DFT results

bare Au(111), ordered monolayer of the phosphonic acid C11H25O4P (R-PO(OH)2 → RPO3H* + ½ H2, R = 11-hydroxyundecyl), 4.58 molecules per nm², 1 per cell / rev-vdW-DF2 (remark: this kind of calculation missed its lab check; without the herringbone reconstruction) / film thickness from the topmost atom of the uncoated substrate to the topmost atom of the monolayer, ignoring hydrogen 15.0 Å
bare RuO2(110), ordered monolayer of the phosphonic acid C12H27O3P (R-PO(OH)2 → RPO3H* + H*, R = dodecyl, H* on a surface anion), 3.4 molecules per nm², 2 per cell / rev-vdW-DF2 (remark: this kind of calculation missed its lab check; r2SCAN+rVV10's magnetism here may be an artefact; a proton has passed between the heads, so the equation gives their average form; without spin, though the layer may be magnetic) / film thickness from the topmost atom of the uncoated substrate to the topmost atom of the monolayer, ignoring hydrogen 11.4 Å
unpassivated (10-10) face of wurtzite ZnO, ordered monolayer of the amine C12H27N (R-NH2 → RNH2*, R = dodecyl), 4.47 × 10¹⁴ molecules/cm², 3 per cell / rev-vdW-DF2 (remark: this kind of calculation missed its lab check) / film thickness from the topmost atom of the uncoated substrate to the topmost atom of the monolayer, ignoring hydrogen 13.4 Å
clean Ru(0001) single-crystal surface, ordered monolayer of the phosphonic acid C7H9O3P (R-PO(OH)2 → RPO3H* + ½ H2, R = benzyl), 3.97 × 10¹⁴ molecules/cm², 2 per cell / rev-vdW-DF2 (remark: this kind of calculation missed its lab check) / film thickness from the topmost atom of the uncoated substrate to the topmost atom of the monolayer, ignoring hydrogen 7.1 Å
clean Ta(110) single-crystal surface, ordered monolayer of the thiol C6HF5S (R-SH → RS* + ½ H2, R = pentafluorophenyl), 3.72 × 10¹⁴ molecules/cm², 2 per cell / rev-vdW-DF2 (remark: this kind of calculation missed its lab check; a packing with broken molecules is lower, so the layer may not last) / film thickness from the topmost atom of the uncoated substrate to the topmost atom of the monolayer, ignoring hydrogen 7.5 Å
pristine (110) surface of rutile TiO2, ordered monolayer of the thiol C12H23F3S (R-SH → RS* + H*, R = 12,12,12-trifluorododecyl, H* on a surface anion), 2.61 × 10¹⁴ molecules/cm², 1 per cell / rev-vdW-DF2 (remark: this kind of calculation missed its lab check; sensitive to the slab's thickness) / film thickness from the topmost atom of the uncoated substrate to the topmost atom of the monolayer, ignoring hydrogen 9.2 Å
clean Ag(111) single-crystal surface, ordered monolayer of the phosphonic acid C6H7O3P (R-PO(OH)2 → RPO3* + H2, R = phenyl), 3.97 × 10¹⁴ molecules/cm², 2 per cell / rev-vdW-DF2 (remark: this kind of calculation missed its lab check) / film thickness from the topmost atom of the uncoated substrate to the topmost atom of the monolayer, ignoring hydrogen 6.9 Å
4H-SiC(0001), with one OH on each top Si atom, ordered monolayer of the silanetriol C11H24O3Si (O-H* + R-Si(OH)3 → O-Si(OH)2R* + H2O, R = undec-10-enyl), 3.49 × 10¹⁴ molecules/cm², 2 per cell / rev-vdW-DF2 (remark: this kind of calculation missed its lab check; on the hexagonally stacked one of this polytype's two terraces; the silanes aren't cross-linked) / film thickness from the topmost atom of the uncoated substrate to the topmost atom of the monolayer, ignoring hydrogen 11.3 Å
bare CoSi2(111), ending in a Si-Co-Si trilayer, ordered monolayer of the thiol C12H26S (R-SH → RS* + ½ H2, R = dodecyl), 3.28 molecules per nm², 2 per cell / rev-vdW-DF2 (remark: this kind of calculation missed its lab check) / film thickness from the topmost atom of the uncoated substrate to the topmost atom of the monolayer, ignoring hydrogen 11.1 Å
clean NiAl(110) surface, ordered monolayer of the thiol C6HF5S (R-SH → RS* + ½ H2, R = pentafluorophenyl), 4.33 × 10¹⁴ molecules/cm², 2 per cell / rev-vdW-DF2 (remark: this kind of calculation missed its lab check) / film thickness from the topmost atom of the uncoated substrate to the topmost atom of the monolayer, ignoring hydrogen 7.4 Å
clean Pd(111) single-crystal surface, ordered monolayer of the thiol C10H5F17S (R-SH → RS* + ½ H2, R = 1H,1H,2H,2H-perfluorodecyl), 2.54 × 10¹⁴ molecules/cm², 1 per cell / rev-vdW-DF2 (remark: this kind of calculation missed its lab check; r2SCAN+rVV10's magnetism here may be an artefact) / film thickness from the topmost atom of the uncoated substrate to the topmost atom of the monolayer, ignoring hydrogen 11.0 Å
bare Ni(111), ordered monolayer of the phosphonic acid C11H26NO3P (R-PO(OH)2 → RPO3H* + ½ H2, R = 11-aminoundecyl), 4.81 molecules per nm², 1 per cell / rev-vdW-DF2 (remark: this kind of calculation missed its lab check) / film thickness from the topmost atom of the uncoated substrate to the topmost atom of the monolayer, ignoring hydrogen 17.3 Å
clean Pt(111) single-crystal surface, ordered monolayer of the phosphonic acid C11H23O3P (R-PO(OH)2 → RPO3H* + ½ H2, R = undec-10-enyl), 3.75 × 10¹⁴ molecules/cm², 1 per cell / rev-vdW-DF2 (remark: this kind of calculation missed its lab check) / film thickness from the topmost atom of the uncoated substrate to the topmost atom of the monolayer, ignoring hydrogen 12.2 Å
clean W(110) single-crystal surface, ordered monolayer of the phosphonic acid C18H39O3P (R-PO(OH)2 → RPO3H* + ½ H2, R = octadecyl), 4.72 × 10¹⁴ molecules/cm², 1 per cell / rev-vdW-DF2 (remark: this kind of calculation missed its lab check) / film thickness from the topmost atom of the uncoated substrate to the topmost atom of the monolayer, ignoring hydrogen 22.3 Å
(111)-oriented germanium passivated with one hydrogen atom on each topmost atom, ordered monolayer of the alkyne C8H6 (Ge-H* + R-C≡CH → Ge-CH=CHR*, R = phenyl), 3.61 × 10¹⁴ molecules/cm², 2 per cell / rev-vdW-DF2 (remark: this kind of calculation missed its lab check) / film thickness from the topmost atom of the uncoated substrate to the topmost atom of the monolayer, ignoring hydrogen 6.9 Å
clean Rh(111) single-crystal surface, ordered monolayer of the thiol C7H8S (R-SH → RS* + ½ H2, R = benzyl), 4.6 × 10¹⁴ molecules/cm², 2 per cell / rev-vdW-DF2 (remark: this kind of calculation missed its lab check) / film thickness from the topmost atom of the uncoated substrate to the topmost atom of the monolayer, ignoring hydrogen 7.1 Å
pristine (110) surface of rutile GeO2, ordered monolayer of the carboxylic acid C13H26O2 (R-COOH → RCOO* + H*, R = dodecyl, H* on a surface anion), 3.74 × 10¹⁴ molecules/cm², 2 per cell / rev-vdW-DF2 (remark: this kind of calculation missed its lab check; sensitive to the slab's thickness) / film thickness from the topmost atom of the uncoated substrate to the topmost atom of the monolayer, ignoring hydrogen 11.7 Å
H-covered diamond(111) with one H per top C site, ordered monolayer of the alkene C10H20 (C-H* + R-CH=CH2 → C-CH2CH2R*, R = octyl), 5.21 × 10¹⁴ molecules/cm², 2 per cell / rev-vdW-DF2 (remark: this kind of calculation missed its lab check) / film thickness from the topmost atom of the uncoated substrate to the topmost atom of the monolayer, ignoring hydrogen 12.4 Å
bare WC(0001), ending in W, ordered monolayer of the thiol C18H38S (R-SH → RS* + ½ H2, R = octadecyl), 5.47 × 10¹⁴ molecules/cm², 2 per cell / rev-vdW-DF2 (remark: this kind of calculation missed its lab check) / film thickness from the topmost atom of the uncoated substrate to the topmost atom of the monolayer, ignoring hydrogen 22.6 Å
uncovered β-Ga2O3 (010) surface, ordered monolayer of the sulfonic acid C12H26O3S (R-SO3H → RSO3* + H*, R = dodecyl, H* on a surface anion), 1.46 × 10¹⁴ molecules/cm², 1 per cell / rev-vdW-DF2 (remark: this kind of calculation missed its lab check) / film thickness from the topmost atom of the uncoated substrate to the topmost atom of the monolayer, ignoring hydrogen 6.7 Å
clean Cu(110) single-crystal surface, ordered monolayer of the thiol C18H38S (R-SH → RS* + ½ H2, R = octadecyl), 3.72 × 10¹⁴ molecules/cm², 1 per cell / rev-vdW-DF2 (remark: this kind of calculation missed its lab check; without the metal adatoms that real thiolates bind) / film thickness from the topmost atom of the uncoated substrate to the topmost atom of the monolayer, ignoring hydrogen 17.0 Å
clean Al(111) single-crystal surface, ordered monolayer of the alcohol C10H5F17O (R-OH → RO* + ½ H2, R = 1H,1H,2H,2H-perfluorodecyl), 2.9 × 10¹⁴ molecules/cm², 1 per cell / rev-vdW-DF2 (remark: this kind of calculation missed its lab check) / film thickness from the topmost atom of the uncoated substrate to the topmost atom of the monolayer, ignoring hydrogen 11.9 Å
clean RuAl(110) surface, ordered monolayer of the thiol C11H25NS (R-SH → RS* + ½ H2, R = 11-aminoundecyl), 3.19 × 10¹⁴ molecules/cm², 2 per cell / rev-vdW-DF2 (remark: this kind of calculation missed its lab check; r2SCAN+rVV10's magnetism here may be an artefact) / film thickness from the topmost atom of the uncoated substrate to the topmost atom of the monolayer, ignoring hydrogen 10.3 Å
clean GaN(10-10) surface, ordered monolayer of the phosphonic acid C6H6F9O3P (R-PO(OH)2 → RPO3H* + H*, R = 1H,1H,2H,2H-perfluorohexyl, H* on a surface anion), 3.04 × 10¹⁴ molecules/cm², 1 per cell / rev-vdW-DF2 (remark: this kind of calculation missed its lab check; protons moved, so the layer isn't quite the equation's product) / film thickness from the topmost atom of the uncoated substrate to the topmost atom of the monolayer, ignoring hydrogen 10.2 Å
hydroxylated monoclinic HfO2(-111) with terminal and bridging OH densities of 2.3 and 2.3 nm⁻² respectively, ordered monolayer of the silanetriol C10H7F17O3Si (O-H* + R-Si(OH)3 → O-Si(OH)2R* + H2O, R = 1H,1H,2H,2H-perfluorodecyl), 2.29 × 10¹⁴ molecules/cm², 1 per cell / rev-vdW-DF2 (remark: this kind of calculation missed its lab check; the silanes aren't cross-linked; protons moved, so the layer isn't quite the equation's product; includes a rearrangement of the surface) / film thickness from the topmost atom of the uncoated substrate to the topmost atom of the monolayer, ignoring hydrogen 9.5 Å
clean TiC(100) surface, ordered monolayer of the phosphonic acid C6H7O3P (R-PO(OH)2 → RPO3H* + ½ H2, R = phenyl), 4.29 × 10¹⁴ molecules/cm², 2 per cell / rev-vdW-DF2 (remark: this kind of calculation missed its lab check) / film thickness from the topmost atom of the uncoated substrate to the topmost atom of the monolayer, ignoring hydrogen 6.8 Å
bare tetragonal SrTiO3(001), SrO-ended, ordered monolayer of the alcohol C8H18O (R-OH → RO* + H*, R = octyl, H* on a surface anion), 3.3 × 10¹⁴ molecules/cm², 1 per cell / rev-vdW-DF2 (remark: this kind of calculation missed its lab check) / film thickness from the topmost atom of the uncoated substrate to the topmost atom of the monolayer, ignoring hydrogen 7.6 Å
pristine (110) surface of rutile SnO2, ordered monolayer of the carboxylic acid C7H5F9O2 (R-COOH → RCOO* + H*, R = 1H,1H,2H,2H-perfluorohexyl, H* on a surface anion), 1.86 × 10¹⁴ molecules/cm², 2 per cell / rev-vdW-DF2 (remark: this kind of calculation missed its lab check; sensitive to the slab's thickness) / film thickness from the topmost atom of the uncoated substrate to the topmost atom of the monolayer, ignoring hydrogen 5.6 Å
bare α-Al2O3(0001), ordered monolayer of the carboxylic acid C12H25NO2 (R-COOH → RCOO* + H*, R = 11-aminoundecyl, H* on a surface anion), 3.41 molecules per nm², 2 per cell / rev-vdW-DF2 (remark: this kind of calculation missed its lab check) / film thickness from the topmost atom of the uncoated substrate to the topmost atom of the monolayer, ignoring hydrogen 11.8 Å
clean Ir(111) single-crystal surface, ordered monolayer of the phosphonic acid C12H24F3O3P (R-PO(OH)2 → RPO3H* + ½ H2, R = 12,12,12-trifluorododecyl), 3.93 × 10¹⁴ molecules/cm², 1 per cell / rev-vdW-DF2 (remark: this kind of calculation missed its lab check) / film thickness from the topmost atom of the uncoated substrate to the topmost atom of the monolayer, ignoring hydrogen 15.0 Å
clean Mo(110) single-crystal surface, ordered monolayer of the thiol C6HF5S (R-SH → RS* + ½ H2, R = pentafluorophenyl), 2.86 × 10¹⁴ molecules/cm², 1 per cell / rev-vdW-DF2 (remark: this kind of calculation missed its lab check; a packing with broken molecules is lower, so the layer may not last) / film thickness from the topmost atom of the uncoated substrate to the topmost atom of the monolayer, ignoring hydrogen 6.6 Å
bare La2O3(0001) in its hexagonal polymorph, ordered monolayer of the carboxylic acid C9H18O2 (R-COOH → RCOO* + H*, R = octyl, H* on a surface anion), 2.99 × 10¹⁴ molecules/cm², 2 per cell / rev-vdW-DF2 (remark: this kind of calculation missed its lab check; includes a rearrangement of the surface) / film thickness from the topmost atom of the uncoated substrate to the topmost atom of the monolayer, ignoring hydrogen 7.7 Å